Calculated properties

According to DFT-PBEsol, AgCuSn (space group I4/mmm) has a lowest optical phonon at the zone centre (negative if imaginary) of 66.40 cm⁻¹.